formula  symmetry  functional  remark  result
rhombohedral Gd2B  R-3m, rhombohedral  DFT-PBEsol  -  density of states N(E) averaged over approximately E_F ± 0.2 eV 1.564 states/eV per atom; ⟨v_F⟩ 1.638 10⁵ m/s; spin polarisation near the Fermi level -3.79 %; elastic stiffness coefficient c11 44.55 GPa; elastic stiffness coefficient c12 47.58 GPa; elastic stiffness coefficient c13 23.94 GPa
tetragonal Ga2AgLiS4  I-4, tetragonal  DFT-PBEsol  -  calculated E_gap 2.0 eV
tetragonal CdTiMg2  P4/mmm, tetragonal  DFT-HSE06  not the ground state; without LO-TO splitting  highest phonon wavenumber at q = 0 (without LO–TO splitting) 270 cm⁻¹
ScTeSe  Cm  DFT-r2SCAN  -  calculated E_gap 0.0 eV